r2SCAN+D3(BJ) gives PtNO2F6 (space group Cmmm, #65) (P = 4.5 GPa) (remark: doubtful: two programs disagree under rVV10) an a of 6.220 Å.
GAM gives NiLaO2 (space group P4/mmm, #123) a near-Fermi-level density of states (DOS, window half-width ≈ 0.4 eV) of 0.350 states/eV per atom and a maximum spin magnetic moment on a single atom of 0.047 μ_B.
PBEsol predicts that Ag5H3F2 (space group C2/m) has a wavenumber of the lowest-lying optical phonon at the Brillouin zone centre (negative if imaginary) of 31.80 cm^-1.
HSE06 predicts that PtSrBaI (space group P21/m, #11) has a near-Fermi-level density of states (DOS, window half-width ≈ 0.4 eV) of 0.361 states/eV per atom and a formation energy referenced to the P21/m phases of Sr2PtI and Ba2PtI of -22.14 meV atom⁻¹.